Ag2In2SeSTe2 (space group C2) by r2SCAN+D3(BJ) (remark: doubtful: it includes the strain energy of another functional's geometry) -> energy of mixing from AgInSeTe and AgInSTe in the I212121 structure -0.594 meV/atom